## NaCuZrTe3 (No. 62), (001) facet, 5.4 Å thick layer
PET-MAD-S 1.6 (machine-learned potential) results
surface energy γ: 0.2 J/m²

## InGa3P2As2 (No. 160)
r2SCAN results
lattice constant a: 4.003 angstrom
lattice parameter c: 39.47 angstrom

## SrCu3 (No. 12), Ba dopant on a Sr site (BaSr) (20-fold site), substituted fraction x = 1/9
r2SCAN results
lattice constant a: 9.331 angstrom
cell length b: 5.387 angstrom
lattice parameter c: 8.952 angstrom
⟨d⟩ from the doped site to its 20 NNs: 3.325 angstrom
ΔV_atom/V_atom: 1.198 %

## Pd6Sn2P (P31m), neutral Pd vacancy (10-fold site), 27-atom cell
PBEsol results
density of states N(E) averaged over approximately E_F ± 0.4 eV: 0.283 states/eV per atom